First-principles data

tungsten(110)/YLF(112) stack; r2SCAN+rVV10 with HSE06 band edges; ΦBn: 3.83 eV
β-Ga2O3/β-(In0.25Ga0.75)2O3 heterojunction on β-In0.25Ga1.75O3(−201); a dielectric-dependent hybrid + SOC; CBM of β-(In0.25Ga0.75)2O3 relative to β-Ga2O3: -0.040 eV; calculated energy gap of β-Ga2O3: 4.803 eV; calculated energy gap of β-(In0.25Ga0.75)2O3: 4.544 eV
holmium monosulfide (100)/monoclinic gallium oxide (100) interface; r2SCAN+rVV10 (remark: this method failed a lab check: work of separation); work of separation per unit area: 1.05 J/m2
tetragonal hafnium oxide (001)/palladium disulfide (001) interface; r2SCAN+rVV10; work of separation per unit area: 0.33 J/m2; minimum distance across the interface d_min: 2.95 Å; interface dipole Δ: 0.13 eV
ferroelectric orthorhombic zirconia(100)/nickel monosilicide (001) interface; r2SCAN+rVV10 (remark: carriers leaked into the film; an idealized interface; this method failed its lab check); inverse interfacial capacitance density in the optical limit: -0.2 m²/F; additional equivalent oxide thickness (EOT) with clamped ions: -0.1 Å
As in place of Ge or Si at the interface of Ti5Si3(0001) on Si0.5Ge0.5(111), 0.63×10¹⁴ per cm²; DFT (r2SCAN) (remark: another sort of site lies lower; an idealized interface; this method failed its lab check); Schottky barrier height change for electrons relative to the clean interface: 0.00 eV
bismuth tetratitanate (100) covered by cubic zinc sulfide (100); r2SCAN+rVV10 with HSE06 band edges; VBM of ZnS relative to Bi2Ti4O11: 1.46 eV; CBM of ZnS relative to Bi2Ti4O11: 1.31 eV
SrZn2P2(0001)/lithium oxide (111) interface; r2SCAN+rVV10; work of separation per unit area: 0.67 J/m2; minimum distance across the interface d_min: 2.05 Å; interface dipole Δ: 2.64 eV